DFT results

We ran revTPSS on MoTi3 [Fm-3m, #225] and found that its mean density of states in a window of roughly ±0.4 eV centred on E_F is 1.581 states/eV per atom, its spin polarization near E_F is 10.17 % and its largest atomic spin magnetic moment is 0.920 μ_B.

We ran LDA on ZnLi2SiSeSTe2 [P1, #1] (remark: doubtful) and found that its electron effective mass is 0.28 mₑ.

When the neutral Ti vacancy (site 4 of 4) in VTi4ZrN6 [P1, #1] (36 atoms per supercell, pure elements as reference) is calculated with SevenNet-l3i5 (machine-learned potential), the E_f is 3.3 eV.

We ran LAK on a neutral Ru vacancy in HfCrRuAl [F-43m] (32-atom cell) and found that its total magnetic moment per cell is 26 μ_B and its largest atomic spin magnetic moment is 3.486 μ_B.

We ran PBEsol on a slab model of the (100) surface of Ni5Ge (thickness ≈ 11 Å, Pd substituted for the outermost Ni) and found that its magnetic moment is 0.2 Bohr magnetons per atom.

When YNiZnSi2 [I-4m2] is calculated with r2SCAN, the heat of formation is -0.7 eV/atom.

When the (100) face of mercury sulfide [Pmmn, #59] (4.2-Å-thick slab) is calculated with HSE06, the calculated energy band gap is 2.5 eV. Experimentally, bulk HgS (α (trigonal)) has a band gap of 2.0 eV.

When S substituting for As in In3AgAs2Se2 [P-4m2, #115] (1 of 8 replaced) is calculated with r2SCAN, the cell parameter a is 4.301 Å, the cell length c is 12.30 Å, the mean dopant-site bond length (CN = 4) is 2.663 Å and the volumetric strain based on volume per atom is 0.482 %.

When the neutral Sn vacancy (next to 1 Se and 5 Te) in Sn2Ge4SeTe5 [P1, #1] (24 atoms per supercell, pure elements as reference) is calculated with PBEsol, the E_f is 0.7 eV.

We ran r2SCAN on NdH2O2Cl [P21/m, #11] and found that its magnetic moment is 0.5 Bohr magnetons per atom.

We ran HSE03 on the (100) face of Nb2SnBaO8 [C2/m, #12] (4.5-Å-thick slab) and found that its calculated energy band gap is 3.0 eV.

We ran r2SCAN on Hf substituting for Ta in In2NbTa2Se6 [C2, #5] (1 of 6 replaced) and found that its mean density of states in a window of roughly ±0.4 eV centred on E_F is 0.325 states/eV per atom.

When Cu2Pt3W [P4/mmm, #123] is calculated with LDA, the mean density of states in a window of roughly ±0.4 eV centred on E_F is 0.625 states/eV per atom.

When Co3Se4O10Cl2 [C2/m, #12] is calculated with PBEsol+DMFT, the largest lasting magnetic moment of any d shell in the paramagnetic regime is 2.878 μ_B and the largest equal-time local magnetic moment of any d shell is 2.902 μ_B.

When the (100) face of AlZnNO [Pca21, #29] (11.0-Å-thick slab) is calculated with HSE06, the VBM depth below vacuum is 6.2 eV.

When the (100) face of CoNbP [Pnma, #62] (6.1-Å-thick slab) is calculated with MACE-MPA-0 (machine-learned potential), the E_surf is 2.6 J m⁻².

We ran r2SCAN+rVV10 on ordered In3Se0.5S0.5 [P2/m, #10] and found that its mean density of states in a window of roughly ±0.4 eV centred on E_F is 0.354 states/eV per atom.

We ran PBEsol on a neutral Al vacancy in CoAl2 [P4/mmm] (24-atom cell, Al-rich) and found that its E_f is 2.2 eV.

When Pb2Ti6O [P-3m1, #164] is calculated with PBEsol, the heat of formation is -0.8 eV/atom.

When the (110) surface of Ti4Ta2C5 [C2/m] (4.4 Å film) is calculated with PBEsol, the E_surf is 3.3 J m⁻².

We ran PET-MAD-S 1.6+D3(BJ) (machine-learned potential) on Sc2CF2 MXene and found that its average volume per atom is 12 Å^3/atom.

We ran PET-MAD-S 1.6 (machine-learned potential) on Zn substituting for In in InSc2N3 [Pmmm, #47] (1 of 4 replaced) and found that its substitution energy is 0.7 eV.

When the neutral Fe vacancy (site 1 of 2) in tavorite FeLiSO4F (32-atom host supercell) is calculated with HISS (remark: doubtful), the calculated width of the largest electronic gap close to E_F is 1.789 eV.

When the (110) face of Mo5Nb4Ti [P4/mmm, #123] (4.5-Å-thick slab) is calculated with PET-OMAD-S (machine-learned potential), the E_surf is 2.5 J m⁻².

When a neutral Ga vacancy (site 2 of 2) in CrGa2AlO6 [R3] (40-atom cell) is calculated with PBEsol, the total magnetic moment per cell is 9 μ_B and the largest atomic spin magnetic moment is 1.935 μ_B.

We ran r2SCAN+SOC on AuPdZr4 [P4/mmm, #123] and found that its mean density of states in a window of roughly ±0.4 eV centred on E_F is 0.605 states/eV per atom.

When the (001) surface of AgCuO2 [P21/c] (4.8 Å film) is calculated with r2SCAN, the E_surf is 1.0 J m⁻².

When the neutral Ga vacancy (4-fold site) in Ga2Zn2Y [P4/nmm, #129] (30 atoms per supercell, pure elements as reference) is calculated with HSE06 (remark: doubtful: it includes the strain energy of another functional's geometry), the E_f is 1.1 eV.

We ran optB88-vdW on a neutral interstitial C atom in Al3Ni3PtCo [Pm, #6] (24 atoms per supercell, pure elements as reference) (remark: doubtful: it includes the strain energy of another functional's geometry) and found that its E_f is 2.0 eV.

When Cs substituting for Ba in Sn4Ag3AuBa2 [C222, #21] (1 of 6 replaced) is calculated with rev-vdW-DF2 (remark: doubtful: it includes the strain energy of another functional's geometry), the substitution energy is 1.9 eV.

We ran r2SCAN on neutral Pt on the Ni site (next to 4 Co, 4 Ni and 4 Pt) in Ni3Pt2Co3 [P-4m2, #115] (32 atoms per supercell, pure elements as reference) and found that its E_f is 0.0 eV.

We ran HSE06 on a neutral interstitial F atom in Cd2PbSe3 [C2/c, #15] (36-atom host supercell) and found that its calculated width of the largest electronic gap close to E_F is 0.694 eV and its calculated energy separation between the highest filled and lowest empty states is 0.000 eV.